DFT-LDA run on InAl3N3As in Pm, monoclinic finished: average DOS within approximately ±0.4 eV of the Fermi level = 0.056 states/eV per atom
optB86b-vdW run on Ta3AlB8 (tantalum aluminum boride) in P6/mmm, hexagonal, point defect O_i^{×}, periodic cell with 48 atoms finished: average DOS within approximately ±0.4 eV of the Fermi level = 0.232 states/eV per atom
DFT (PBEsol) run on FeZn2Al6 intermetallic in P31m, trigonal finished: average DOS within approximately ±0.4 eV of the Fermi level = 0.432 states/eV per atom
DFT (PBEsol) run on Ru3FeGa2 intermetallic in P4/mmm, tetragonal, point defect Cd_Ga, 1 of 8 replaced finished: average DOS within approximately ±0.4 eV of the Fermi level = 0.820 states/eV per atom, spin polarization near the Fermi level = 0.38 %, net spin magnetization integrated over the cell = 0.180 μB, maximum local spin moment = 2.487 μB
r2SCAN+SOC run on V5GaB2 (vanadium gallium boride) in I4/mcm, tetragonal finished: average DOS within approximately ±0.4 eV of the Fermi level = 0.571 states/eV per atom
rev-vdW-DF2 run on TaW3S3Se5 in P3m1, trigonal, point defect V_W^{×} (next to 3 S and 3 Se), periodic cell with 36 atoms finished: average DOS within approximately ±0.4 eV of the Fermi level = 0.409 states/eV per atom
DFT (PBEsol) run on Rh3Sn in P63/mmc, neutral Rh-on-Sn antisite, 24-atom cell finished: average DOS within approximately ±0.4 eV of the Fermi level = 1.037 states/eV per atom
DFT (PBEsol) run on Fe9Al15O32 in C2/m, N substituting for O (site 11 of 12), 1 in 32 (remark: not the ground state) finished: average DOS within approximately ±0.4 eV of the Fermi level = 0.429 states/eV per atom, spin polarization near the Fermi level = -96.84 %, net spin magnetization integrated over the cell = 38 μB, maximum local spin moment = 3.557 μB
PBEsol+SOC run on Ir3Si (iridium silicide) in I4/mcm, tetragonal finished: average DOS within approximately ±0.4 eV of the Fermi level = 0.618 states/eV per atom
DFT (PBEsol) run on NbW2 intermetallic in Fd-3m, cubic, point defect Hf_Nb, 1 of 8 replaced finished: average DOS within approximately ±0.4 eV of the Fermi level = 0.903 states/eV per atom
r2SCAN+rVV10 run on VCo2Si3 (vanadium cobalt silicide) in R3m, rhombohedral, point defect Fe_Co (next to 5 Si and 3 V), 1 of 8 replaced finished: average DOS within approximately ±0.4 eV of the Fermi level = 0.535 states/eV per atom
r2SCAN+rVV10 run on Hf7ZrC3N5 in P3m1 finished: average DOS within approximately ±0.4 eV of the Fermi level = 0.250 states/eV per atom
r2SCAN meta-GGA run on Ca3Au9Sn2 in C2/m finished: average DOS within approximately ±0.4 eV of the Fermi level = 0.351 states/eV per atom
r2SCAN+SOC run on B2 CaPd, point defect H_i^{×}, periodic cell with 32 atoms finished: average DOS within approximately ±0.4 eV of the Fermi level = 0.336 states/eV per atom
r2SCAN meta-GGA run on Pd6AgSb in P4/mmm, neutral Sb-on-Ag antisite, 32-atom cell finished: average DOS within approximately ±0.4 eV of the Fermi level = 0.641 states/eV per atom
r2SCAN+SOC run on Ca4Al3Si in Pmm2, Ga substituting for Si, 1 in 4 finished: average DOS within approximately ±0.4 eV of the Fermi level = 0.542 states/eV per atom